* amorphous InGaZnO4 generated with a cooling rate of 3 K/ps, O atom (bonded to 2 In and 2 Ga at 1.88 to 2.41 Å), quenched, defect-free, sample ID 7: r2SCAN meta-GGA (remark: such values missed their lab check; a learned potential made the glass) nuclear quadrupole coupling constant C_Q of ¹⁷O -3.96 MHz, asymmetry parameter η of the electric field gradient tensor 0.28